First-principles data

With DFT-PBE, we obtain for the aragonite-type PbCO3 (001) surface (12.8 Å thick layer) an E_vac − E_CBM of 2.6 eV.

Calculations on the rhombohedral S1 Se2 Te2 Zn5 (11-20) surface [R3m] (8.3 Å thick layer) with DFT (LDA) yield an E_vac − E_CBM of 3.9 eV.

With DFT-PBEsol, we obtain for the rhombohedral As1 Bi1 Ga2 (11-20) surface [R3m] (4.2 Å thick layer) an E_vac − E_CBM of 3.8 eV.

With PBE+D3(BJ), we obtain for a sheet of hexagonal In1 Te1 [P6_3/mmc] (1-layer) an E_vac − E_CBM of 3.9 eV.

With PBE+D3(BJ), we obtain for a sheet of monoclinic I2 Nb1 O1 [C2] (2 monolayers) an E_vac − E_CBM of 4.4 eV.

With HSE06@PBE, we obtain for the rhombohedral Al2 As1 P1 (11-20) surface [R3m] (17.7 Å thick layer) an E_vac − E_CBM of 4.2 eV.

With optB88-vdW, we obtain for a sheet of rhombohedral Bi1 Br6 Sb1 [R3] (1-layer) an E_vac − E_CBM of 4.7 eV.

With DFT (r2SCAN), we obtain for the trigonal N2 Ta1 W1 (11-20) surface [P3m1] (6.1 Å thick layer) an E_vac − E_CBM of 3.8 eV.

Calculations on the trigonal Cs2 F6 Sn1 (11-20) surface [P-3m1] (9.4 Å thick layer) with DFT-PBEsol yield an E_vac − E_CBM of 2.8 eV.

With PBE+D3(BJ), we obtain for a sheet of monoclinic Pt1 S1 Se1 [P2_1/m] (1-layer) an E_vac − E_CBM of 4.4 eV.

Calculations on a sheet of Ga4 S1 Se1 Te2 with DFT-PBEsol (remark: doubtful) yield an E_vac − E_CBM of 4.1 eV.

Calculations on the cubic Ba2 Nb1 O6 Y1 (110) surface [Fm-3m] (9.0 Å thick layer) with DFT-PBE yield an E_vac − E_CBM of 3.0 eV.

With PW91, we obtain for the (010) surface of SnGe2SeTe2 [Cm] (4.2 Å film) an E_vac − E_CBM of 4.0 eV.

With DFT-PBEsol, we obtain for the (11-20) surface of In2AlAsSb2 [P3m1] (8.8 Å film) an E_vac − E_CBM of 4.0 eV.

Calculations on the monoclinic Al1 N2 Sc1 (010) surface [C2/m] (7.6 Å thick layer) with BLYP yield an E_vac − E_CBM of 2.6 eV.

With DFT (r2SCAN), we obtain for the rock salt PbTe (001) surface (16.1 Å thick layer) an E_vac − E_CBM of 3.6 eV. When PbTe (cubic, Fm-3m) is measured, the electron affinity is 4.6 eV (298 K).

With HSE06@PBE, we obtain for the (11-20) surface of 2H-LiNbS2 [P63/mmc] (8.4 Å film) an E_vac − E_CBM of 3.7 eV.

Calculations on a sheet of InGaS2 [P-3m1] (4 layers) with r2SCAN+D3(BJ) yield an E_vac − E_CBM of 4.3 eV.

With r2SCAN+D4, we obtain for the rhombohedral Ga2 O3 (11-20) surface [R-3] (10.2 Å thick layer) (remark: doubtful: the cell isn't fully relaxed) an E_vac − E_CBM of 5.2 eV. When Ga2 O3 (C2/m) is measured, the electron affinity is 4 eV.

Calculations on a sheet of beta-ZrNCl (2 monolayers) with r2SCAN+rVV10 yield an E_vac − E_CBM of 4.7 eV.

With DFT (LDA), we obtain for the rhombohedral Cd1 Pb1 Te2 (11-20) surface [R-3m] (6.5 Å thick layer) an E_vac − E_CBM of 4.7 eV.

Calculations on the orthorhombic O4 Si1 Sn1 (100) surface [Pmn2_1] (6.0 Å thick layer) with PBE+D3(BJ) (remark: doubtful: the cells may differ in a second way, such as a distortion that only some of them made, so their differences needn't come from the stated change) yield an E_vac − E_CBM of 6.3 eV.

Calculations on the tetragonal Pb2 S1 Te1 (110) surface [P4/mmm] (6.3 Å thick layer) with DFT-PBE yield an E_vac − E_CBM of 3.5 eV.

With DFT-PBE, we obtain for a sheet of Hf1 S2 an E_vac − E_CBM of 5.1 eV.